Calculated properties

Formula	Symmetry	Case	Functional	Result
Cu2MgSnSe4	I-42m, no. 121	valence-band holes	HSE06+SOC	Seebeck coefficient at 600 K (doping 1e+18 per cm³) 628 μV/K; Seebeck coefficient at 600 K (doping 1e+19 per cm³) 431 μV/K; Seebeck coefficient at 600 K (doping 1e+20 per cm³) 245 μV/K; Seebeck coefficient at 600 K (doping 1e+21 per cm³) 110 μV/K
Li2B6O9F2	Cc, no. 9	conduction electrons	HSE06+SOC	Seebeck coefficient at 600 K (doping 1e+21 per cm³) -27 μV/K
Ba3SrBi2O9	P-3m1, no. 164	valence-band holes	HSE06+SOC	Seebeck coefficient at 600 K (doping 1e+18 per cm³) 832 μV/K; Seebeck coefficient at 600 K (doping 1e+19 per cm³) 633 μV/K; Seebeck coefficient at 600 K (doping 1e+20 per cm³) 435 μV/K; Seebeck coefficient at 600 K (doping 1e+21 per cm³) 240 μV/K
LaBiO3	R3c	holes	HSE06+SOC	Seebeck coefficient at 600 K (doping 1e+18 per cm³) 820 μV/K; Seebeck coefficient at 600 K (doping 1e+19 per cm³) 622 μV/K; Seebeck coefficient at 600 K (doping 1e+20 per cm³) 424 μV/K; Seebeck coefficient at 600 K (doping 1e+21 per cm³) 229 μV/K